Computed values

When Co1 Mg1 O3 Pd1 (P2/m, no. 10) is calculated with r²SCAN+U, the density is 6.60 g/cm³, the energy above competing phases is 29 meV/atom and the states at Fermi level is 0.08 per eV per atom. We ran r²SCAN+U on Cu2 O6 Se1 (P-1, no. 2) and found that its density is 4.68 g/cm³ and its energy above competing phases is 35 meV/atom.